Simulation summary

crystal & space group & system & method & remark & E_form [eV] \\
\hline
Y4Au3Zn & Pmm2 & neutral Zn interstitial, 32-atom cell, from the pure elements & r²SCAN+SOC & doubtful: it includes the strain energy of another functional's geometry & 0.7 \\
indium gallium arsenide In6GaAs7 & I-4m2 & neutral lithium interstitial (Li_i), supercell size: 28 atoms, reference: pure elements & SOGGA & doubtful: it includes the strain energy of another functional's geometry & -0.3 \\
Zr2TiGeO8 & C222 & neutral titanium self-interstitial (Ti_i), supercell size: 48 atoms, reference: pure elements & r2SCAN & doubtful & 0.5 \\
tantalum rhodium carbide Ta2RhC & R-3m & neutral tantalum-site vacancy (V_Ta), supercell size: 28 atoms, reference: pure elements & MS-B86bl & doubtful: it includes the strain energy of another functional's geometry & 3.7 \\
intermetallic CoAl5 & I4/mcm & neutral aluminum-site vacancy (V_Al) (2-fold site), supercell of 24 atoms, under cobalt-rich conditions & r2SCAN & - & 1.6 \\
GaAlBN3 & Cc & neutral boron-site vacancy (V_B), supercell size: 36 atoms, reference: pure elements & PBEsol & doubtful: the cell, or its vacuum, may be too small for this result & 7.6 \\
MgTiPdIn & P4mm & neutral In vacancy, 32-atom cell, from the pure elements & HSE06 & doubtful: it includes the strain energy of another functional's geometry & 1.7 \\
Sc3As2Te & P63/mmc & neutral arsenic-site vacancy (V_As), supercell size: 48 atoms, reference: pure elements & HSE06 & doubtful: it includes the strain energy of another functional's geometry & 4.3 \\